Simulation summary

When a nanosheet of Sb2Se2Te is calculated with HSEsol, the ionisation energy is 5.80 eV.